DFT results

Task: estimate the PBEsol result for orthorhombic ordered Ti$_{0.75}$Zr$_{0.25}$Ru (Pmmm) (on the lattice of Ti3NbRu4).
Answer: resistivity ρ at 300 K 6 μΩ-cm

Q: What does PET-OMAD-S (machine-learned potential) give for tetragonal ordered ZnSe$_{0.4}$Te$_{0.6}$ (I$\bar{4}$m2)?
A: The wavenumber of the lowest-lying optical phonon at the Brillouin zone centre (negative if imaginary) is 43.71 cm-1.

Task: estimate the PBEsol result for trigonal SrMg$_{5}$P$_{4}$ (P$\bar{3}$m1).
Answer: cell volume per atom 21 Å³/atom

Task: estimate the r²SCAN result for tetragonal Ir$_{5}$Ru (P4/mmm).
Answer: ab-plane electron-phonon resistivity at 300 K 5.919 μΩ-cm, c-axis electron-phonon resistivity at 300 K 7.396 μΩ-cm, electron-phonon coupling constant λ 0.456 and electron mean free path λ (300 K) 7.374 nm

Task: estimate the EV93 result for Sr2AgO2I (R-3m).
Answer: conduction-band effective mass 0.67 m_0

Q: What does HSE06 give for cubic TeSnO$_{4}$ (P2$_{1}$3)?
A: The formation enthalpy is -0.9 eV atom⁻¹.

Q: What does AM05 give for tetragonal Co$_{2}$PdPt$_{5}$ (I4/mmm) (-1.2% uniaxial strain along [001])?
A: The D(E) averaged from about 0.2 eV below to about 0.2 eV above E$_{F}$ is 1.455 states/eV per atom, the spin polarisation of the electronic states near the Fermi level is -48.33 % and the largest local magnetic moment (spin contribution) is 1.948 Bohr magnetons.

Q: What does PBEsol give for IrGa2 (P-62m)?
A: The resistivity ρ at 300 K is 22 μΩ-cm.